Calculated properties

Calculations on the tantalum iridium indium antimonide Ta₂Ir₂InSb (space group I-42d, tetragonal) (wavelength: 365) with HSE06 with independent particles yield an absorption coefficient α at λ = 365 nm from the HSE06 band structure of 100.92 per μm and an electronic contribution to the relative permittivity from HSE06 bands at the independent-particle level of 14.73.